Sr2NbO4 in I4/mmm, +1% uniaxial strain along [110] by r²SCAN → mean transverse strain -0.334 %
Mg2Pb2SnS5 in R3m, rhombohedral, uniaxially strained by +1.2% along [0001] by r²SCAN → mean transverse strain -0.386 %
carborundum in P3m1, trigonal, uniaxially strained by -3% along [11-20] by HSE → mean transverse strain 0.425 %
Ga2AlAsSb2 in I-4m2, -2% uniaxial strain along [110] by GGA-PBEsol → mean transverse strain 0.520 %